Task: estimate the DFT (PBEsol) result for the CoIr2Mo(100) surface [I4/mmm] (3.8 Å film).
Answer: work function 5.02 eV

Q: What does r2SCAN meta-GGA give for a film with its surfaces parallel to the (110) planes of Pd2TiZr (about 13 Å thick (on the ordered crystal's own axes), with Pt for the outermost Pd)?
A: The work function is 3.88 eV.